Computed values

a bilayer of GaSe-type GaInSe2 (Se-In-Ga-Se from the bottom) on GaSe-type GaInSe2 (Se-Ga-In-Se from the bottom) sliding from AbbA BccB to AbbA CaaC stacking, sites lettered from the bottom, anions in capitals by optB86b-vdW (remark: the same calculation in r2SCAN+rVV10 missed its lab check; sensitive to the choice of valence shells) -> Frenkel–Kontorova soliton width for a shear wall 3.83 nm
R-type (parallel) bilayer GaS sliding from the AbbA BccB state to the AbbA CaaC state, under a normal load of 8 GPa, stacking sequence read from the bottom, uppercase = anion by optB86b-vdW (remark: the same calculation in r2SCAN+rVV10 missed its lab check) -> Frenkel–Kontorova soliton width for a shear wall 1.84 nm